BiSbTe3, sheet, +1.5% biaxial strain in its plane / DFT (PBEsol) / IP: 5.26 eV
rhombohedral Li2Fe3NbO8 (R-3m, #166) / MACE-MPA-0 (machine-learned potential) (remark: not the ground state) / Voigt–Reuss–Hill shear modulus: 52.06 GPa / modulus of elasticity (Hill average): 134.9 GPa / elastic tensor component C11: 181.0 GPa / elastic tensor component C12: 74.58 GPa / elastic tensor component C13: 61.68 GPa / elastic tensor component C33: 238.2 GPa
monoclinic HfZrSn2Se8 (C2, #5), -2% biaxial strain in the (010) plane / HSE06@PBE (remark: doubtful: the step to a band edge, which was taken from another method's bands, may not hold here) / calculated min. direct gap: 1.674 eV
tetragonal NaBiHf2O6 (P4/mmm, #123) / DFT (r2SCAN) / a-axis lattice constant: 4.057 Å / c-axis lattice parameter: 8.183 Å / density ρ: 8.443 g/cm³ / average nearest-neighbour interatomic distance: 2.191 Å / minimum distance from Hf to its nearest neighbors: 2.023 Å / maximum first-shell Hf–neighbour separation r_max: 2.069 Å
HfZrV2Si4 (Pmm2), at 2.5 GPa / DFT (r2SCAN) / atomic volume: 15.4 Å³/atom
cubic La2Zr2O7 (Fd-3m, #227), +4.5% uniaxial strain along [001] / RPBE / hole effective mass (harmonic mean over directions): 0.821 mₑ
Ga2PAs (P3m1) / HSEsol / calculated min. direct gap: 1.851 eV; vs measured: GaP0.5As0.5 (alloy, F-43m): smallest direct gap 2.04 eV (polycrystal, 1e+17 carriers per cm³, 300 K, electroreflectance)
Pd3PtNi8 (C2/m) / DFT (PBE) / electronic DOS in a window of about ±0.4 eV centered on the Fermi energy: 1.480 states/eV per atom / electron spin polarization in an energy window around E_F: -59.32 % / largest local spin magnetic moment μ_spin: 0.746 μ_B
monoclinic GaAl5P6 (Cm, #8), -1.6% uniaxial strain along [010] / HSE06@PBE / calculated E_g: 2.17 eV
CoNi4Si10 (I4/m), at 2.5 GPa / GFN1-xTB (tight binding) / atomic volume: 14.4 Å³/atom
orthorhombic Sr2ZrTiO6 (Amm2, #38), started as Cm / rigid-ion Morse (force field) (remark: doubtful) / atomic volume: 13.3 Å³/atom
tetragonal HfZrO4 (P-4m2, #115) / DFT (r2SCAN) (remark: doubtful) / hole effective mass (harmonic mean over directions): 1.624 mₑ